Calculated properties

According to WC, NiFeB (Fmmm) (-1% equibiaxial strain in (010)) has a magnetic moment per atom of 0.60 μ_B/atom.

At the LAK level, NbCr3Ta2C6 (Pmmm) (+1.5% uniaxial strain parallel to [010]) shows a magnetic moment per atom of 0.63 μ_B/atom.

At the PBE level, Ni4Pt4CoFe3 (Pmm2) (+2% strain along [100], no Poisson relaxation) shows a magnetic moment per atom of 1.26 μ_B/atom.

At the r2SCAN+rVV10 level, RuNbO4 (Cmmm) shows a magnetic moment per atom of 0.21 μ_B/atom.

According to WC, ZnCuO2 (P-4m2) (remark: doubtful: a missing or small moment may come from starting with too little spin, or none) has a magnetic moment per atom of 0.00 μ_B/atom.

At the PBE level, Mn2NiAuSb2 (R3m) (+0.5% biaxial strain in the (0001) plane) shows a magnetic moment per atom of 1.50 μ_B/atom.

According to PBE+D3(BJ), ReMoS2Se2 (P3m1) has a magnetic moment per atom of 0.05 μ_B/atom.

At the PBE+U level, Mn2LiAsO6 (Cmm2) shows a magnetic moment per atom of 0.60 μ_B/atom.

According to PBE, Ti3W4ZrSi8 (Pm) (-0.75% uniaxial strain parallel to [100]) has a magnetic moment per atom of 0.00 μ_B/atom.

At the TPSS level, Mn3SeO6 (R-3) shows a magnetic moment per atom of 1.30 μ_B/atom.

According to PBEsol, AgNi (P3m1) (on the lattice of AgCu) has a magnetic moment per atom of 0.27 μ_B/atom.

At the LDA level, SnCo2Li (Fm-3m) (in the LiPd2Sn lattice) shows a magnetic moment per atom of 0.00 μ_B/atom.